DFT results

We ran RPBE on r2SCAN+rVV10 geometries on one Sc atom on a free-standing 1H-WSe2 sheet missing one complete WSe_6 trigonal prism (remark: not checked against measurements; the empty opening is metastable; leaving the opening costs more; this method shows no barrier at that structure) and found that its Eb for penetration through the sheet, from the landing site is -0.03 eV.